Relaxed structures from a DFT study of O on As's site at the As core of the 90° Shockley partial in BAs (F-43m)

They can include metastable forms and reference structures, such as a clean host or a free molecule. Learned potentials proposed many of the starting structures, and made any amorphous part.

The defect in the dipole's cell (As287B288O, charge -2, net moment 1 μB), relaxed in r2SCAN:
576
Lattice="16.5858 -16.6472 0.0114 18.557 16.6472 -0.0169 0 0 13.5337" pbc="T T T"
As 17.33 -14.205 0.021
B 19.241 -13.494 0.022
As 13.281 -11.451 0.018
As 19.155 -11.421 0.016
B 15.235 -10.742 0.018
B 21.071 -10.697 0.01
As 9.279 -8.691 0.019
As 15.202 -8.659 0.015
As 21.044 -8.643 0.007
B 11.252 -7.97 0.004
B 17.161 -7.965 0.014
As 17.181 -5.888 0.014
As 22.992 -5.903 0.001
B 7.257 -5.174 0.01
B 13.262 -5.177 0.01
B 19.143 -5.197 0.011
B 24.935 -5.24 0.015
As 24.97 -3.19 0.02
As 7.191 -3.08 0.002
As 13.341 -3.089 0.011
As 19.227 -3.124 0.015
B 3.215 -2.431 0.021
B 15.355 -2.415 0.013
B 21.191 -2.437 0.008
As 21.389 -0.364 0.011
As 15.573 -0.339 0.027
B 17.557 0.349 0.013
B 0.989 0.353 0.028
As 17.792 2.422 0.014
As 23.717 2.352 0.008
As 29.98 2.359 0.012
As 6.493 2.492 0.004
As 12.063 2.557 0.023
B 25.797 2.994 0.042
B 19.782 3.114 0.015
B 31.925 3.117 0.011
B 14 3.181 0.009
As 25.839 5.112 0.021
As 14.075 5.232 0.003
As 19.889 5.189 0.011
B 27.832 5.83 0.008
B 16.02 5.906 0.004
B 21.873 5.87 0.015
As 16.052 7.967 -0.002
As 21.906 7.955 0.008
B 23.876 8.645 0.011
B 17.994 8.66 0
As 17.975 10.732 -0.006
As 23.86 10.744 0.003
B 19.914 11.431 -0.002
As 19.838 13.508 -0.005
B 26.911 -2.56 0.078
As 2.99 -0.339 0.062
B 6.744 0.396 0.076
B 11.604 0.573 0.298
As 27.152 -0.568 0.408
B 9.951 0.568 0.992
As 9.327 2.546 1.524
As 10.303 -3.008 1.591
As 29.468 -0.544 1.579
B 7.363 5.974 1.64
As 14.406 -14.219 1.707
B 16.333 -13.503 1.712
As 16.237 -11.43 1.708
As 22.041 -11.393 1.691
B 12.252 -10.79 1.709
B 18.172 -10.73 1.706
As 12.235 -8.678 1.701
As 18.138 -8.658 1.703
As 23.933 -8.642 1.674
B 8.29 -7.971 1.712
B 14.21 -7.972 1.708
B 20.079 -7.958 1.7
B 25.875 -7.994 1.688
As 25.875 -5.967 1.693
As 14.229 -5.877 1.708
As 20.096 -5.894 1.701
As 8.29 -5.844 1.698
B 27.805 -5.311 1.726
B 16.211 -5.194 1.708
B 22.045 -5.212 1.696
B 10.28 -5.127 1.651
As 4.245 -3.107 1.716
As 16.293 -3.113 1.713
As 22.11 -3.146 1.7
B 29.708 -2.571 1.687
B 24.061 -2.484 1.712
B 6.2 -2.366 1.728
B 12.386 -2.353 1.685
B 18.281 -2.426 1.708
As 18.463 -0.35 1.715
As 24.187 -0.399 1.699
B 20.446 0.338 1.698
B 33.229 0.342 1.673
B 14.694 0.366 1.73
As 14.899 2.443 1.704
As 20.732 2.407 1.709
As 3.642 2.455 1.706
B 28.865 2.965 1.705
B 16.863 3.126 1.707
B 22.768 3.077 1.712
B 5.518 3.198 1.687
B 11.177 3.313 1.682
As 28.824 5.105 1.699
As 16.965 5.198 1.698
As 22.852 5.163 1.71
As 11.203 5.317 1.686
B 24.857 5.824 1.723
B 13.14 5.947 1.686
B 18.928 5.889 1.701
As 24.877 7.944 1.706
As 13.155 7.987 1.682
As 18.966 7.965 1.695
B 15.089 8.663 1.686
B 20.926 8.658 1.698
As 15.069 10.717 1.678
As 20.91 10.742 1.693
B 16.993 11.421 1.682
B 22.866 11.45 1.696
As 16.918 13.489 1.673
B 18.83 14.199 1.683
As 18.615 16.291 1.688
As 27.806 -3.288 1.754
As 12.728 -0.281 1.77
B 3.966 0.376 1.766
As 26.723 2.301 1.777
As 6.034 -0.266 1.866
B 26.147 0.282 1.929
As 9.845 -0.236 3.029
B 8.349 3.282 3.247
B 9.404 -2.299 3.291
As 32.304 -0.379 3.348
B 30.295 0.297 3.304
As 8.331 5.304 3.31
As 17.333 -14.205 3.402
B 19.242 -13.491 3.406
As 13.282 -11.454 3.398
As 19.152 -11.425 3.398
B 15.236 -10.745 3.398
B 21.072 -10.718 3.39
As 9.279 -8.691 3.401
As 15.203 -8.663 3.397
As 21.039 -8.661 3.389
B 11.248 -7.959 3.389
B 17.161 -7.969 3.396
B 22.97 -7.977 3.374
As 17.181 -5.892 3.396
As 22.973 -5.937 3.383
As 11.256 -5.838 3.371
B 24.914 -5.312 3.381
B 13.251 -5.161 3.401
B 19.142 -5.201 3.394
B 7.309 -5.115 3.4
As 24.926 -3.293 3.387
As 30.651 -3.211 3.384
As 13.308 -3.064 3.41
As 19.222 -3.129 3.396
As 7.297 -2.976 3.393
B 3.199 -2.435 3.398
B 15.337 -2.407 3.41
B 21.186 -2.445 3.393
As 21.342 -0.369 3.395
As 2.972 -0.342 3.412
B 23.297 0.296 3.383
B 0.995 0.354 3.386
B 11.789 0.398 3.444
B 17.552 0.352 3.428
As 17.794 2.424 3.404
As 23.71 2.356 3.431
As 29.975 2.369 3.374
As 12.025 2.486 3.371
As 6.469 2.559 3.393
B 13.974 3.147 3.39
B 19.787 3.115 3.403
B 31.928 3.114 3.377
As 25.842 5.115 3.441
As 14.062 5.214 3.381
As 19.893 5.192 3.396
B 27.838 5.828 3.4
B 16.012 5.893 3.387
B 21.88 5.874 3.4
B 10.25 5.974 3.372
As 10.252 7.998 3.378
As 16.046 7.957 3.379
As 21.914 7.966 3.392
B 12.198 8.638 3.382
B 17.989 8.655 3.384
B 23.892 8.661 3.397
As 12.194 10.666 3.388
As 17.972 10.726 3.376
As 23.888 10.777 3.387
B 14.108 11.383 3.38
B 19.909 11.426 3.381
As 19.831 13.501 3.374
B 15.948 14.181 3.367
B 26.831 -2.603 3.456
As 15.547 -0.332 3.451
B 25.813 2.999 3.484
B 6.924 0.564 3.694
As 26.522 -0.603 3.751
B 8.569 0.559 4.402
As 9.188 2.526 4.926
As 10.291 -3.008 5.042
As 24.241 -0.561 4.963
As 29.507 -0.418 5.02
B 33.242 0.342 5.048
B 7.37 5.959 5.028
As 14.397 -14.222 5.089
B 16.328 -13.508 5.094
As 16.233 -11.434 5.092
As 22.038 -11.386 5.09
B 12.28 -10.756 5.09
B 18.17 -10.735 5.09
As 12.251 -8.661 5.081
As 18.134 -8.664 5.088
As 23.936 -8.648 5.062
B 8.289 -7.977 5.096
B 14.22 -7.963 5.087
B 20.074 -7.969 5.082
B 25.874 -7.983 5.079
As 25.875 -5.955 5.083
As 8.29 -5.852 5.088
As 14.237 -5.875 5.086
As 20.088 -5.909 5.085
B 27.816 -5.319 5.085
B 16.218 -5.194 5.088
B 22.031 -5.238 5.076
B 10.274 -5.13 5.069
As 27.808 -3.296 5.093
As 22.085 -3.189 5.082
As 4.224 -3.124 5.084
As 16.304 -3.116 5.091
B 24.026 -2.577 5.072
B 29.67 -2.514 5.058
B 6.158 -2.37 5.082
B 18.291 -2.426 5.09
B 12.337 -2.348 5.124
As 18.496 -0.352 5.108
B 20.48 0.341 5.101
B 3.844 0.371 5.12
As 14.882 2.444 5.094
As 20.735 2.411 5.1
As 3.637 2.461 5.088
B 16.856 3.123 5.091
B 22.759 3.084 5.108
B 28.957 3.072 5.095
B 5.521 3.216 5.09
B 11.127 3.182 5.059
As 11.175 5.242 5.06
As 16.961 5.197 5.083
As 22.851 5.167 5.099
As 28.879 5.16 5.086
B 24.854 5.828 5.119
B 13.121 5.903 5.074
B 18.927 5.886 5.086
As 13.148 7.95 5.073
As 24.876 7.945 5.097
As 18.963 7.962 5.079
B 15.087 8.639 5.071
B 20.923 8.653 5.082
As 15.077 10.693 5.064
As 20.905 10.736 5.074
B 16.996 11.416 5.067
B 22.857 11.439 5.076
As 16.931 13.489 5.059
B 18.843 14.199 5.068
As 18.641 16.292 5.064
As 5.798 -0.286 5.172
As 12.495 -0.257 5.246
B 27.555 0.289 5.233
B 14.574 0.374 5.153
As 26.991 2.323 5.16
As 8.675 -0.265 6.406
As 30.651 -3.223 6.737
B 9.134 -2.329 6.666
As 32.356 -0.378 6.741
B 30.412 0.294 6.7
B 8.345 3.262 6.66
As 8.322 5.29 6.716
B 10.248 5.955 6.75
B 14.108 11.375 6.745
B 15.949 14.178 6.744
As 17.329 -14.206 6.79
B 19.241 -13.495 6.79
As 13.286 -11.449 6.785
As 19.154 -11.423 6.783
B 15.238 -10.741 6.786
B 21.07 -10.7 6.777
As 9.281 -8.693 6.787
As 15.204 -8.658 6.782
As 21.042 -8.646 6.775
B 11.254 -7.971 6.771
B 17.162 -7.966 6.781
B 22.978 -7.959 6.757
As 11.27 -5.861 6.753
As 17.181 -5.889 6.782
As 22.989 -5.912 6.768
B 24.935 -5.257 6.775
B 7.257 -5.174 6.778
B 13.263 -5.177 6.778
B 19.145 -5.2 6.779
As 24.969 -3.211 6.785
As 7.19 -3.08 6.77
As 13.342 -3.088 6.78
As 19.226 -3.126 6.781
B 26.931 -2.618 6.787
B 3.216 -2.43 6.791
B 15.357 -2.414 6.782
B 21.196 -2.45 6.775
As 21.448 -0.382 6.762
As 2.991 -0.338 6.834
As 15.577 -0.339 6.798
B 17.565 0.349 6.789
B 23.511 0.284 6.765
B 0.991 0.353 6.802
B 6.742 0.395 6.844
As 23.766 2.346 6.774
As 17.795 2.422 6.785
As 29.997 2.364 6.784
As 6.491 2.491 6.772
As 12.062 2.558 6.791
B 25.853 2.925 6.849
B 19.786 3.112 6.788
B 31.936 3.121 6.776
B 13.998 3.182 6.778
As 25.861 5.08 6.807
As 14.074 5.233 6.774
As 19.89 5.188 6.781
B 27.841 5.826 6.779
B 16.019 5.906 6.773
B 21.876 5.867 6.787
As 10.25 7.988 6.755
As 16.052 7.966 6.769
As 21.906 7.954 6.778
B 12.194 8.637 6.764
B 23.877 8.645 6.783
B 17.994 8.661 6.769
As 12.188 10.671 6.767
As 17.976 10.731 6.763
As 23.86 10.744 6.772
B 19.914 11.431 6.767
As 19.839 13.508 6.765
As 27.204 -0.625 7.025
B 11.602 0.573 7.066
B 9.949 0.567 7.76
As 29.464 -0.559 8.279
As 9.326 2.545 8.293
As 23.934 -8.637 8.444
B 10.28 -5.128 8.418
As 10.303 -3.008 8.358
B 29.71 -2.58 8.426
B 7.363 5.978 8.409
As 16.917 13.489 8.445
As 14.405 -14.219 8.479
B 16.332 -13.503 8.481
As 16.237 -11.431 8.476
As 22.042 -11.391 8.46
B 12.254 -10.792 8.477
B 18.172 -10.73 8.474
As 12.236 -8.679 8.469
As 18.139 -8.658 8.472
B 8.291 -7.973 8.479
B 14.211 -7.971 8.475
B 20.08 -7.958 8.468
B 25.873 -7.984 8.459
As 25.875 -5.952 8.467
As 14.231 -5.876 8.476
As 20.099 -5.896 8.47
As 8.29 -5.845 8.465
B 27.812 -5.324 8.479
B 16.214 -5.193 8.476
B 22.045 -5.213 8.462
As 27.815 -3.309 8.487
As 22.108 -3.154 8.466
As 4.245 -3.106 8.484
As 16.299 -3.112 8.481
B 24.044 -2.498 8.471
B 6.2 -2.366 8.497
B 12.386 -2.353 8.452
B 18.291 -2.426 8.477
As 18.498 -0.353 8.477
As 24.282 -0.449 8.519
As 12.728 -0.281 8.537
B 20.511 0.333 8.473
B 33.22 0.342 8.453
B 3.967 0.377 8.537
B 14.693 0.366 8.498
As 14.899 2.443 8.472
As 20.752 2.403 8.473
As 3.642 2.457 8.474
B 28.867 2.96 8.482
B 16.862 3.126 8.474
B 22.791 3.06 8.483
B 5.518 3.199 8.455
B 11.176 3.312 8.451
As 28.828 5.099 8.467
As 16.964 5.198 8.466
As 22.862 5.152 8.474
As 11.202 5.317 8.457
B 24.866 5.81 8.493
B 13.14 5.944 8.462
B 18.927 5.89 8.469
As 24.881 7.937 8.473
As 13.156 7.982 8.463
As 18.965 7.966 8.463
B 15.089 8.662 8.458
B 20.925 8.659 8.465
As 15.07 10.718 8.453
As 20.91 10.743 8.461
B 16.993 11.421 8.453
B 22.865 11.452 8.463
B 18.829 14.199 8.454
As 18.611 16.291 8.465
As 6.034 -0.265 8.635
As 26.787 2.157 8.602
B 26.315 -0.085 8.778
O 26.85 -0.896 9.806
As 9.845 -0.236 9.795
B 26.83 -2.319 10.047
B 8.349 3.285 10.015
B 22.98 -7.951 10.142
As 11.256 -5.839 10.138
B 9.404 -2.299 10.058
As 32.254 -0.383 10.113
B 30.2 0.298 10.071
As 29.961 2.373 10.147
As 12.025 2.486 10.139
B 31.921 3.108 10.149
As 8.331 5.308 10.078
B 10.25 5.982 10.14
As 10.25 8.008 10.148
As 16.046 7.959 10.149
As 17.971 10.728 10.146
B 14.097 11.397 10.148
B 19.908 11.426 10.149
As 19.828 13.502 10.144
B 15.932 14.184 10.133
As 17.333 -14.203 10.172
B 19.243 -13.488 10.174
As 13.279 -11.457 10.167
As 19.155 -11.42 10.166
B 15.234 -10.746 10.166
B 21.076 -10.709 10.158
As 9.278 -8.695 10.167
As 15.203 -8.663 10.165
As 21.047 -8.648 10.157
B 11.248 -7.96 10.155
B 17.162 -7.967 10.163
As 17.185 -5.89 10.164
As 22.993 -5.9 10.153
B 13.251 -5.162 10.167
B 19.147 -5.197 10.162
B 24.937 -5.236 10.151
B 7.309 -5.115 10.166
As 24.959 -3.186 10.157
As 30.629 -3.195 10.156
As 13.309 -3.064 10.176
As 19.237 -3.124 10.167
As 7.298 -2.976 10.159
B 3.197 -2.434 10.166
B 15.34 -2.407 10.175
B 21.203 -2.438 10.167
As 21.414 -0.368 10.178
As 2.97 -0.341 10.182
As 15.554 -0.333 10.211
B 23.398 0.275 10.219
B 0.992 0.356 10.158
B 11.788 0.398 10.211
B 17.564 0.35 10.185
As 23.73 2.338 10.199
As 17.799 2.423 10.165
As 6.47 2.561 10.161
B 25.818 2.954 10.242
B 13.974 3.146 10.159
B 19.792 3.111 10.163
As 25.85 5.088 10.201
As 14.062 5.214 10.153
As 19.895 5.19 10.158
B 27.836 5.824 10.164
B 16.011 5.894 10.155
B 21.882 5.871 10.161
As 21.915 7.964 10.155
B 12.191 8.658 10.158
B 17.989 8.656 10.152
B 23.893 8.663 10.158
As 12.179 10.695 10.164
As 23.888 10.777 10.151
B 6.926 0.565 10.461
B 8.57 0.561 11.169
As 9.189 2.527 11.692
As 12.249 -8.663 11.848
As 23.94 -8.634 11.828
B 20.078 -7.96 11.85
B 25.874 -7.957 11.844
As 25.871 -5.918 11.847
B 22.042 -5.21 11.847
B 27.782 -5.21 11.831
B 10.273 -5.129 11.835
As 4.225 -3.124 11.85
As 27.745 -3.133 11.816
As 10.291 -3.008 11.808
B 29.646 -2.484 11.834
B 6.158 -2.37 11.848
As 29.383 -0.41 11.796
B 33.21 0.341 11.814
B 11.127 3.184 11.825
As 11.175 5.245 11.826
As 16.963 5.196 11.848
B 13.119 5.911 11.843
B 18.928 5.885 11.849
B 7.372 5.969 11.794
As 13.143 7.963 11.842
As 18.965 7.961 11.844
B 15.083 8.646 11.838
B 20.924 8.652 11.846
As 15.068 10.703 11.832
As 20.906 10.735 11.839
B 16.99 11.42 11.834
B 22.858 11.439 11.841
As 16.918 13.493 11.828
B 18.834 14.2 11.834
As 18.623 16.292 11.826
As 14.39 -14.222 11.858
B 16.324 -13.509 11.862
As 16.232 -11.434 11.86
As 22.04 -11.38 11.857
B 12.273 -10.76 11.858
B 18.17 -10.732 11.858
As 18.137 -8.66 11.855
B 8.288 -7.977 11.859
B 14.218 -7.964 11.854
As 8.29 -5.852 11.854
As 14.237 -5.876 11.852
As 20.098 -5.897 11.852
B 16.218 -5.194 11.854
As 22.122 -3.154 11.858
As 16.306 -3.116 11.857
B 24.055 -2.475 11.859
B 18.293 -2.425 11.855
B 12.337 -2.348 11.889
As 24.402 -0.453 11.875
As 18.497 -0.351 11.864
As 5.799 -0.286 11.938
B 20.474 0.34 11.856
B 3.846 0.372 11.886
B 14.577 0.372 11.915
As 26.952 2.296 11.942
As 14.884 2.442 11.859
As 20.732 2.41 11.859
As 3.639 2.463 11.855
B 16.858 3.121 11.853
B 22.752 3.086 11.863
B 28.929 3.064 11.862
B 5.522 3.22 11.857
As 22.848 5.167 11.858
As 28.869 5.155 11.851
B 24.849 5.837 11.867
As 24.874 7.948 11.853
As 12.496 -0.258 12.01
B 27.511 0.354 12.255
As 8.676 -0.265 13.172
B 9.135 -2.329 13.432
B 8.347 3.264 13.425
B 22.979 -7.951 13.524
As 11.27 -5.86 13.519
As 30.629 -3.208 13.509
As 32.325 -0.376 13.507
B 23.375 0.285 13.498
B 30.367 0.287 13.474
As 8.323 5.293 13.48
B 10.249 5.961 13.512
As 10.249 7.995 13.514
B 12.182 8.672 13.521
As 12.166 10.726 13.517
B 14.098 11.391 13.511
B 15.933 14.183 13.514
